| Crystal | Space group | Method | Theoretical Eg [eV] |
|---|---|---|---|
| HSeTeV | R3m, No. 160 | hybrid DFT (HSE06) | 1.18 |